First-principles data

Formula  Method  Remark  Enthalpy of activation at 298 K (one step, relative to separated reactants) [kJ/mol]  Δ‡G (one step, 298 K, 1 bar, from separated reactants) [kJ/mol]  Δ‡G (one step, 500 K, 1 bar, from separated reactants) [kJ/mol]  Δ‡G (one step, 700 K, 1 bar, from separated reactants) [kJ/mol]  Entropy of activation at 298 K and 1 bar (elementary step, from separated reactants) [J/(mol K)]
gas-phase reaction Se(NMe2)2 + NH3 → Se(NH2)(NMe2) + HNMe2  ωB97M-V  not checked against measurements; the barrier from the reactants' complex may be much higher  140.3  188  220  252  -160